Q: What does DFT-r2SCAN give for an O atom (bonded to 1 In, 1 Ga and 1 Zn; to 1 In, 1 Ga and 2 Zn without the defect; 3.19 Å from the defect) at an O vacancy (charge +2; the missing O was bonded to 2 In and 1 Ga; nearest metals Ga at 2.2 Å, In at 2.3 Å, In at 2.4 Å, Zn at 3.0 Å and In at 3.0 Å) in a-InGaZnO (In:Ga:Zn = 4:1:1) (remark: such values missed their lab check; a learned potential made the glass; includes a lasting rearrangement of the glass)?
A: The ¹⁷O QCC (C_Q) is 4.59 MHz and the quadrupolar asymmetry is 0.15.

Task: estimate the PBEsol ΔSCF on r2SCAN+rVV10 geometries result for a surface Zn atom (bonded to 2 O, and to 2 F of the adsorbate; 0.2 Å above the adsorbate-free surface's top heavy atom) beside intact adsorbed MoF6 on bare wurtzite ZnO(10-10) (coverage 0.75 per nm²) (remark: its lab check passed, but had no case like this; its calibration, in a metal, may not carry over; at best metastable, as a reacted form is lower; a bond of the surface opens).
Answer: Zn 2p3/2 binding energy (referenced to the vacuum level of the adsorbate-free surface, calibrated to one measured line) 1026.89 eV

Q: What does rev-vdW-DF2 give for the reaction AlH(CH₃)₂I* + Cu* → AlH(CH₃)I* + Cu(CH₃)* on Al/Cu-terminated η2-CuAl(001) (axes b < c < a) (remark: this method puts whole depositions too far uphill)?
A: The reaction energy E_rxn, non-interacting separate adsorbates is -0.55 eV.

Q: What does RPBE on r2SCAN geometries give for one impact of a neutral 50 eV Ar atom on initially bare monoclinic HfO2(-111), after adding 10.7 HF per nm² (incidence along the surface normal, lateral distance 1.26 Å to the H atom 0.3 Å below the top and 1.79 Å to the F atom 0.2 Å below the top, slab temperature 0 K) (remark: not checked against measurements; a longer run might end differently; one trajectory, not a mean)?
A: The E(relaxed slab) + E(departed species at rest) − E(initial slab) − E(free projectile) is 0.48 eV.

Q: What does DFT-PBEsol give for randomly distributed substitutional Sn on Si sites in titanium disilicide (Fddd) (concentration 18% on the silicon sublattice, 11.9 per 100 sites overall)?
A: The shortest Sn–Sn distance is 2.73 Å, the d_min(Sn–Ti) is 2.59 Å, the d_min(Sn–Si) is 2.58 Å, the shortest Ti–Ti distance is 3.02 Å, the d_min(Ti–Si) is 2.48 Å and the shortest Si–Si distance is 2.42 Å.

Q: What does PBEsol with a finer k-mesh on r2SCAN+rVV10 geometries give for a tetragonal P4mm PbZr₀.₅Ti₀.₅O₃(001) ferroelectric capacitor with Ir(001) electrodes under short-circuit boundary conditions (17 cation planes thick, ending in PbO, ordered alloy, fcc Ir strained to fit the film, abrupt single-domain model) (remark: the same calculation in r2SCAN+rVV10 missed its lab check; includes any change in the interface's bonding)?
A: The change in the interfacial barrier EC − EF on ferroelectric switching (P away from minus toward the electrode) is -0.08 eV.

Task: estimate the PBEsol on r2SCAN+rVV10 geometries result for perovskite SrHfO₃ with 2 Bi substituting for Sr and 1 Sr vacancy per 8 formula units (lowest in energy of the configurations tested, no applied stress, space group Pm, referred to pseudocubic axes a ≤ b ≤ c) (remark: this method missed its lab check).
Answer: a-axis high-frequency permittivity ε∞ 4.90, ε^∞_bb 4.63 and c-axis electronic dielectric constant 4.78

Q: What does r2SCAN+rVV10 give for BCl₃ on GaN(0001) with F:top-Ga = 3:4 (adsorbed as the whole molecule, 0.95 per square nanometre) (remark: the slab has an unscreened polarization field; a bond of the surface opens)?
A: The q_ads (Bader, net) is 0.29 e and the shift in the local vacuum level above the surface upon adsorption is -0.47 eV.

Task: estimate the harmonic transition-state theory on r2SCAN+rVV10//rev-vdW-DF2 result for the reaction HCl* → Cl* + H* on Al-terminated γ-TiAl(110) precovered with 11.0 Cl per nm² (1.37 nm² cell) (remark: the same calculation in rev-vdW-DF2 missed its lab check on clean surfaces' barriers; the surface itself rearranges; the layer rearranges into a lower form than its reference; the layer has a lower arrangement that the search missed; counts from the reactant's rearranged layer; the top may be too high, as its layer is in a higher form than the reactant's; may include a further rebuilding of the surface; the layer is metastable; the slab's lower magnetic state isn't used).
Answer: 200 °C forward rate constant, log10(k/s⁻¹) -11.9, 300 °C forward rate constant, log10(k/s⁻¹) -7.9 and 400 °C forward rate constant, log10(k/s⁻¹) -5.0

Q: What does DFT-r2SCAN give for Rh interstitial in a-SnO₂ (EF = Eg/2 above the VBM) (remark: not checked against measurements; a learned potential made the glass; charge or spin leaves the guest in some cells)?
A: The equilibrium charge state is 3 e.

Q: What does HISS give for a N_O center in c-indium sesquioxide (total magnetization (μB): 2 for q = +3, 1 for q = +2) (remark: the host also self-traps holes; such barriers missed their lab check, and real ones can be far lower)?
A: The classical hole capture barrier at charge +2 from the configuration coordinate diagram is 0.02 eV and the Marcus barrier height for hole trapping at the defect with charge +2 is 0.02 eV.

Task: estimate the DD-PBE0 on HSE06 geometries result for the (Liᵢ–Al_Si) defect complex in alpha-quartz silicon dioxide (P3₂21) (+1 charge state, S = 1/2, symmetry close to C1) (remark: HSE06, which gave the structure, may spread the hole too far).
Answer: summed spin population Σρ(Al) -0.01 electrons, summed spin population Σρ(Li) 0.00 electrons, summed spin population Σρ(O) 1.02 electrons and summed spin population Σρ(Si) -0.01 electrons

Task: estimate the RPBE//rev-vdW-DF2 result for the Pt(111) surface reaction Cp → cyclo[CCHCHCHCH] + H (all species adsorbed) (remark: not checked against measurements).
Answer: reaction energy E_rxn, non-interacting separate adsorbates 0.88 eV

Task: estimate the RPBE//r2SCAN+rVV10 result for the reaction WF4* → WF3* + F* (further dissociation; following WF6 → WF5* + F* and then WF5* → WF4* + F*; the grafted W is bonded to five Co of the surface) on Co(0001) clean surface (lateral cell area of 0.84 nm²) (remark: not checked against measurements; a higher saddle may lie on the way).
Answer: activation energy barrier (Ea) 1.06 eV and ΔE‡_rev 0.11 eV

Q: What does HSE06 on r2SCAN geometries give for an O atom (bonded to 1 In and 3 Zn; 3.62 Å from the defect) at an O vacancy (charge +2; the missing O was bonded to 1 In and 3 Zn; nearest metals Zn at 2.2 Å, In at 2.3 Å, Zn at 2.3 Å, Zn at 2.5 Å and Zn at 3.3 Å) in In-Zn-O in the amorphous phase (In:Zn at. ratio 1:5) (remark: such values missed their lab check; a learned potential made the glass)?
A: The ¹⁷O QCC (C_Q) is 3.64 MHz.

Q: What does DFT-r2SCAN give for a Zn atom (bonded to 5 O; 3.82 Å from the defect) at interstitial H (charge -1; as a hydroxyl; nearest metals In at 2.4 Å, In at 2.5 Å, In at 2.6 Å, Zn at 2.6 Å and In at 2.9 Å) in In-Zn-O in the amorphous phase (In:Zn at. ratio 2:1) (remark: not checked against measurements; a learned potential made the glass; the structure isn't a minimum in HSE06; it may ionize in a larger cell; metals trap two of the electrons, and in HSE06 such forms are almost never as stable as charge +1; includes a lasting rearrangement of the glass; without the cell's charged background, about 0.2 eV higher per unit of positive charge; with the core hole its sign may differ)?
A: The initial-state chemical shift of the Zn 1s binding energy from its mean in the defect-free film is -0.08 eV and the initial-state Zn 1s core-level binding energy shift relative to the same atom in the defect-free structure is -0.08 eV.

Task: estimate the r2SCAN with half a core hole result for an O atom (neighbours Ga at 1.81 Å (which has 4 O), Zn at 1.89 Å (4 O), Ga at 1.90 Å (3 O); 2.96 Å from the defect) at an O vacancy (charge 0; the missing O was bonded to 1 Ga and 2 Zn; nearest metals Ga at 1.5 Å, Zn at 1.8 Å, Zn at 2.1 Å, Ga at 2.8 Å and Ga at 3.3 Å) in Ga-Zn-O in the amorphous phase (Ga:Zn at. ratio 1:1) (spectrum broadened by 1 eV, photon energies calibrated using the experimental ZnO peak) (remark: not checked against measurements; a learned potential made the glass).
Answer: O K-edge absorption cross section at the 1st of 3 peaks 1.34 Mb, O K-edge XANES peak height (absolute cross section, 2nd of 3 peaks) 0.77 Mb and oxygen K-edge X-ray absorption cross section at peak 3 of 3 0.55 Mb

Task: estimate the rev-vdW-DF2//r2SCAN+rVV10 result for the reaction HF(g) → HF(surface, split or whole) on AlN(0001):F (3 F per 4 top Al) + 2.0 HF nm⁻² (A = 1.00 nm² per surface cell) (remark: not checked against measurements; a rebuilt layer, which a real surface needn't reach; the polar slab has an unscreened field).
Answer: avg. reaction energy, zero to current coverage -1.85 eV and mean ΔE_rxn from 1.0 nm⁻² up to this coverage -2.19 eV

Q: What does rev-vdW-DF2 give for RhH(CO)₄ adsorbed on Rh(111) with an H precoverage of 9.9 nm⁻² (lateral cell area: 1.01 nm²) (remark: this method missed its lab check on clean surfaces; an adsorbed state may be short-lived; it may split as it lands; a bond is so stretched that an adsorbate may be little more than its pieces)?
A: The adsorption energy difference from the bare surface (positive if weaker) is 0.32 eV.

Q: What does r2SCAN+rVV10 give for the reaction Si-H + HCl → Si-Cl + H2 of one molecule with one Si-H bond in a-SiCN:H with 21 at.% H (modeled as Si₄₆N₃₂C₂₆H₂₈) (at one 1.5 Å bond picked as typical, with the attacked Si bonded to H at 1.50, C at 1.78, C at 1.82 and C at 1.97 Å, and the leaving H to 1 Si, at the transition state) (remark: the glass is a bond-switching model; other bonds change too)?
A: The imaginary wavenumber ν̃‡ with the spectator glass atoms fixed is 145 cm-1, the internuclear distance r between the attacked silicon and the leaving hydrogen is 2.27 Å, the distance from the molecule-derived Cl to the attacked Si site is 3.12 Å, the interatomic distance between the reacting molecule's Cl and the migrating H is 2.11 Å and the distance of the transferred hydrogen atom from the leaving hydrogen atom is 0.77 Å.

Q: What does ωB97M-V//ωB97X-D3(BJ) give for the reactant complex of the gas-phase oxidative addition Rh(Me-amd)(CO) + HI → RhH(Me-amd)I(CO) (singlet; Me-amd: N,N'-dimethylacetamidinate) (remark: not checked against measurements)?
A: The enthalpy relative to the separated reactants at 298 K is -84.6 kJ/mol.

Task: estimate the PBEsol ΔSCF on r2SCAN+rVV10 geometries result for a Si atom (bonded to 2 H and 2 N, and to O of the surface) of intact adsorbed SiH2(NHtBu)2 on pristine monoclinic ZrO₂(1̄11) (0.75 nm⁻² coverage) (remark: not checked against measurements).
Answer: core-level Si 2p3/2 binding-energy shift (relative to Si bonded to 2 H and 2 N in gaseous SiH2(NHtBu)2) 0.22 eV

Q: What does rev-vdW-DF2 give for the reaction HfH(cyclo[CCHCHCHCH])Cp(NH)Cl* → HfH(cyclo[CCHCHCHCH])(NH)Cl* + (Cp)* on Hf/N-terminated HfN(100)?
A: The length of the breaking Hf-C bond in the transition state is 2.80 Å, the magnitude of the TS imaginary frequency with the slab atoms held fixed is 54 cm-1, the net QTAIM charge on the adsorbate in the transition state is -2.14 e and the ZPE correction to the forward barrier is -0.10 eV.

Q: What does r2SCAN ΔSCF on r2SCAN+rVV10 geometries give for an O atom (in CH3O; bonded to C, and to Ti of the surface; accepting an H bond from O) of the adsorbed product of the step OH* + MeOH → OMe* + H2O on OH-terminated anatase TiO₂(001) (4.7 terminal OH nm⁻²) (0.78 nm⁻² coverage) (remark: the real surface's full reconstruction is left out; the product may have lower forms)?
A: The O 1s binding energy (referenced to the vacuum level of the adsorbate-free surface, calibrated to one measured line) is 536.98 eV, the O 1s relative binding energy (substrate line set to zero) is 1.32 eV, the initial-state component of the O 1s binding energy shift with respect to the substrate line is 0.34 eV and the ΔBE_final(O 1s) vs. substrate peak is 0.98 eV.

Task: estimate the DFT (LDA) result for ZrO₂:(La,Ta) in the polar Pca2₁ phase, on 6.25% and 6.25% of cation sites respectively ((001) thin film, in-plane biaxial strain -2%, one Zr₂₈La₂Ta₂O₆₄ quasirandom supercell, homogeneous ferroelectric switching along the Pbcm path in which O²⁻ penetrates the cation planes) (remark: the same calculation in r2SCAN+rVV10 missed its lab check; real films switch at far lower fields).
Answer: Ec,int from the path's maximum slope, forward direction 15.2 MV/cm and intrinsic coercive field from the maximum slope of the switching path, backward 14.3 MV/cm

Q: What does PBEsol on HSE06 geometries give for a Pt_Si center in 4H-carborundum (4H polytype, charge -1, spin 3/2, on the hexagonal site of Si, about C3v symmetry, nucleus: Si with 4 C at 1.87 to 1.89 Å, 6.19 Å from the atom with the most spin, mean of 3 alike) (remark: the isotropic part lacks core polarization)?
A: The Si-29 contact hyperfine constant is -2.65 MHz and the silicon-29 dipolar hyperfine coupling constant (A∥ − A_iso)/2 is -0.20 MHz.

Task: estimate the r2SCAN+rVV10 result for polar orthorhombic (Pca21) ZrO2 with Ca on 6.25% of the cation sites and compensating vacancies on 3.12% of the O sites ((001) film at +2% biaxial strain, one quasi-random Zr30Ca2O62 cell, uniform polarization reversal with oxygen crossing the cation planes, through Pbcm) (remark: the polar phase is strongly distorted).
Answer: anion switching displacement relative to the cations (mean) 0.845 Å and path-averaged dynamical charge of the anion -2.01 e

Q: What does transition-state theory on r2SCAN+rVV10 give for the reaction Si-Si + NH3 → Si-NH2 + H-Si of one molecule with one Si-Si bond in Si-rich hydrogenated amorphous silicon nitride (a-SiN:H, 13 at.% H, Si₅₂N₅₆H₁₆ supercell) (one site selected for a low-lying transition state, d(Si–Si) = 2.6 Å, attacked Si with 2 N and 2 Si neighbors, leaving Si with 1 N and 3 Si, ∠ at the latter = 109°, 112° and 126° from this bond) (remark: not checked against measurements; the glass is a bond-switching model; a higher saddle may lie on the way; no tunnelling or back reaction)?
A: The decadic logarithm of the kinetic prefactor in s⁻¹ with the zero-point vibrational term at 25 °C is 15.2, the decadic logarithm of the rate coefficient in s⁻¹ for a molecule in the site neighbouring the bond at 400 °C is 5.7, the base-10 logarithm of the per-bond reaction rate in s⁻¹ under equilibrium with the gas phase (p = 1 bar, T = 400 °C) is 1.5, the decadic logarithm of the kinetic prefactor in s⁻¹ with the zero-point vibrational term at 400 °C is 13.7, the decadic logarithm of the rate coefficient in s⁻¹ for a molecule in the site neighbouring the bond at 900 °C is 8.7 and the base-10 logarithm of the per-bond reaction rate in s⁻¹ under equilibrium with the gas phase (p = 1 bar, T = 900 °C) is 3.1.

Task: estimate the HSE06 on r2SCAN geometries result for B on Ga's site at the As core of the 30° Shockley partial in GaAs (F-43m) (Burgers vector 1/6⟨112⟩, line along ⟨110⟩, glide plane (111), core structure: glide set, with its core atoms paired along the line, one defect per 16.0 Å of line) (remark: the same calculation in r2SCAN missed its lab check in Si).
Answer: defect–dislocation binding energy for q = 0, positive for attraction 0.33 eV

Q: What does harmonic transition-state theory on optB88-vdW//rev-vdW-DF2 give for Mo(CH₂CHCHCH₂)₃* → Mo(CH₂CHCHCH₂)₂(CH₂CHCCH₂)* + H* on Mo(110) precovered with 9.1 CO/nm² (lateral cell area: 1.75 nm²) (remark: the same calculation in rev-vdW-DF2 missed its lab check on clean surfaces' barriers; the program warned about an electronic state; includes a transfer of charge that depends on the cell, and is probably overstated; may be too fast, as any rise to the separated fragments isn't counted)?
A: The 200 °C forward rate constant, log10(k/s⁻¹) is -1.7, the 300 °C forward rate constant, log10(k/s⁻¹) is 0.5 and the 400 °C forward rate constant, log10(k/s⁻¹) is 2.1.

Task: estimate the r2SCAN ΔSCF on r2SCAN+rVV10 geometries result for a Br atom (bonded to 3 Ru of the surface) of reacted TiBr4 (split into Br3Ti (on O and Ru) and Br (on Ru)) on Ru(0001), with a quarter layer of O in hcp hollows (2×2) (coverage 0.99 per nm²) (remark: its lab check passed, but had no case like this; other products may be lower).
Answer: binding energy of the Br 3d5/2 photoemission line (zero at the Fermi level, calibrated using one measured line) 69.14 eV

Task: estimate the DFT-r2SCAN result for a Zn atom (bonded to 3 O and 1 H; to 4 O without the defect; 1.81 Å from the defect) at an O vacancy holding one H (charge -1; as H on metal; the missing O was bonded to 2 In and 2 Zn; nearest metals Zn at 1.8 Å, Zn at 1.9 Å, In at 2.1 Å, In at 2.6 Å and Zn at 3.7 Å) in a-InGaZnO (In:Ga:Zn = 3:1:1) (remark: such values missed their lab check; a learned potential made the glass; it may ionize in a larger cell; metals trap two of the electrons, and in HSE06 such forms are almost never as stable as charge +1).
Answer: ⁶⁷Zn C_Q 28.3 MHz and quadrupolar asymmetry 0.34